{"compound": "FeGeOS", "space_group": "#19", "method": "PBEsol", "DOS within ~0.4 eV of E_F [states/eV per atom]": 0.491, "DOS spin polarization near E_F [%]": -14.66, "modulus of rigidity (Hill average) [GPa]": 49.21, "VRH-averaged elastic modulus E [GPa]": 121.2, "largest atomic spin magnetic moment [μ_B]": 1.214, "ν (Hill average)": 0.231}
{"compound": "Ga4Zn2Y3", "space_group": "#12", "method": "r2SCAN+SOC", "DOS within ~0.4 eV of E_F [states/eV per atom]": 0.449}
{"compound": "Al5NiTi", "space_group": "#8", "method": "rev-vdW-DF2", "DOS within ~0.4 eV of E_F [states/eV per atom]": 0.533}
{"compound": "Fe8TiSc3", "space_group": "#160", "system": "neutral Fe monovacancy (site 4 of 4), 36-atom host supercell", "method": "r2SCAN+rVV10", "remark": "doubtful", "DOS within ~0.4 eV of E_F [states/eV per atom]": 0.569, "DOS spin polarization near E_F [%]": -32.45, "total magnetization of the cell [μ_B]": 39.45, "largest atomic spin magnetic moment [μ_B]": 2.648}
{"compound": "Ga3Rh4Sc", "space_group": "#166", "system": "Ni atom occupying a Rh lattice site (8-fold site), sublattice concentration 1/16", "method": "HSE06", "DOS within ~0.4 eV of E_F [states/eV per atom]": 0.241}
{"compound": "Cu23ZnZr3Mg9", "space_group": "#157", "method": "vdW-DF-cx", "DOS within ~0.4 eV of E_F [states/eV per atom]": 0.415}
{"compound": "In2Pd4SnSbBi2", "space_group": "Cm", "method": "PBEsol", "DOS within ~0.4 eV of E_F [states/eV per atom]": 0.390, "modulus of rigidity (Hill average) [GPa]": 26.12, "VRH-averaged elastic modulus E [GPa]": 71.64, "maximum phonon frequency at Γ (simulation cell) [cm⁻¹]": 190.0, "mixing enthalpy with respect to C2/m InPd2SnBi and C2/m InPd2SbBi [meV atom⁻¹]": 0.100, "ν (Hill average)": 0.371}
{"compound": "SrCuGe", "space_group": "P-6m2", "system": "neutral He interstitial, 24-atom cell", "method": "v2-sregTM", "remark": "doubtful", "DOS within ~0.4 eV of E_F [states/eV per atom]": 0.528}
{"compound": "Zn3Ti3N", "space_group": "#227", "system": "Hf atom occupying a Ti lattice site, sublattice concentration 1/12", "method": "r2SCAN", "DOS within ~0.4 eV of E_F [states/eV per atom]": 0.678}
{"compound": "Sn2Fe3Ge", "space_group": "#191", "system": "In atom occupying a Ge lattice site, sublattice concentration 1/6", "method": "SCAN+rVV10", "remark": "not the ground state", "DOS within ~0.4 eV of E_F [states/eV per atom]": 0.529, "DOS spin polarization near E_F [%]": -10.53, "largest atomic spin magnetic moment [μ_B]": 2.541}
{"compound": "Sn3Nb2Zr3", "space_group": "#193", "system": "neutral Nb monovacancy, 32-atom host supercell", "method": "PBEsol", "DOS within ~0.4 eV of E_F [states/eV per atom]": 0.681}
{"compound": "TcNa4O5", "space_group": "#79", "system": "neutral Na monovacancy, 30-atom host supercell", "method": "vdW-DF3-opt1", "DOS within ~0.4 eV of E_F [states/eV per atom]": 0.437}
{"compound": "Pt2Hf2Se5Te3", "space_group": "#6", "system": "neutral F interstitial defect, 24-atom host supercell", "method": "HSE06+D3(BJ)", "DOS within ~0.4 eV of E_F [states/eV per atom]": 0.145}
{"compound": "Ni3PtRu3Ge4", "space_group": "#156", "system": "neutral Pt on the Ni site (site 2 of 3), 33-atom host supercell", "method": "HSE06", "DOS within ~0.4 eV of E_F [states/eV per atom]": 0.479}
{"compound": "CsCl-type GaCo", "method": "WC", "DOS within ~0.4 eV of E_F [states/eV per atom]": 0.621}
{"compound": "ordered Sc4.5Al1.5N", "space_group": "#164", "system": "neutral N monovacancy, 28-atom host supercell", "method": "PBEsol", "DOS within ~0.4 eV of E_F [states/eV per atom]": 0.854}